DFT results

Formula & Space group & System & Functional & Remark & Result & lab value \\
\hline
Ni3Ga2Al & Cmcm & - & r2SCAN meta-GGA & - & formation enthalpy -0.47 eV per atom & - \\
Cu2GaAlSe4 & I-4 & - & r2SCAN+rVV10 & - & formation enthalpy -0.65 eV per atom & - \\
OV⁰ defect with cap-site Sn in 3C-SiC strained by (+0.1%, +0.1%, +2%) & - & - & VASP (PBE, k-mesh) & - & zero-phonon line 1.052 eV; electron–phonon coupling strength (Huang–Rhys factor S) 1.24; radiative lifetime (τr) 70.5 ns & - \\
germanium in silicon (001) strained by −1.5% and exposed to hydrogen at Δμ = −0.15 eV & - & - & VASP (PBE) & - & surface energy γ 0.391 J/m2; chemical potential Δμ at clearing -0.934 eV; surface stress (mean) 0.645 N/m; distance in μ from phase coexistence 0.050 eV; energy of segregation -0.0388 eV & - \\
tetragonal Ca3Pd13Sb2 & #139 & - & r2SCAN meta-GGA & - & average volume per atom 17.8 Å3/atom & - \\
SnS doped to 10^18.1 cm⁻³ with sodium, grown at 350 °C in 10^−4 bar of hydrogen with the anion chemical potential a fraction 1 of the way from the anion-poor to the anion-rich limit, and subsequently annealed at 350 °C & - & - & HSE (33% exact exchange) defect energies in mass action & hydrogen from H2 or its compound with the anion, whichever gives it the lower chemical potential; an upper limit & log10 of the compensating charge concentration in cm⁻³ 12 & - \\
HgAs2O6 & P-31m & (10-12) surface & r2SCAN+rVV10 & - & γ_surf 0.85 J/m2 & - \\
Rh4Hg2B3 & Amm2 & no spin & r2SCAN+rVV10 & - & formation enthalpy -0.26 eV per atom & - \\
wolframite-type gallium orthotantalate & #13 & neutral oxygen vacancy, μ_O at the O-rich limit & r2SCAN meta-GGA & - & defect formation energy 5.71 eV & - \\
orthorhombic Al6Cu & #63 & - & r2SCAN meta-GGA & - & magnetization M 0.00 μB per atom & - \\
monoclinic KNaO3Si & #4 & site: K & r2SCAN+U ΔSCF estimate, scaled to measurement (by force constants at a structure that a learned potential relaxed and DFT didn't) & - & estimated Eu²⁺ 5d–4f emission energy 2.40 eV & - \\
triclinic HgO3V & #2 & - & HSE06 hybrid DFT & - & calculated minimum vertical gap between the valence and conduction bands 3.04 eV & - \\
crystal of InP strained to +0.55% and doped with 3×10¹³ zinc atoms per cubic centimeter & - & - & VASP (r2SCAN) & - & impurity binding energy 38.6 meV; root-mean-square radius √⟨r²⟩ 2.61 nm; T_freeze-out 50.1 K & - \\
trigonal LaO6PdSb & #149 & - & r2SCAN+rVV10 & - & ρ_calc 6.25 g/cc; ΔE vs. competing phases -30 meV per atom; E_coh 5.13 eV per atom & - \\
cubic zinc dioxide & #205 & - & r2SCAN+rVV10 & - & ρ_calc 5.65 g/cc; ΔE vs. competing phases 185 meV per atom; E_coh 3.41 eV per atom & density 5.6 g/cm³ (cubic, X-ray density, Z = 4) \\
silicon–germanium with 30% germanium content, grown at 700 °C and doped with zinc to 10^15.4 atoms/cm³ & - & - & our DFT code (r2SCAN) & - & log10 hole carrier concentration (cm-3) 15.52; supersaturation (μ − μ_sat) -0.0610 eV & - \\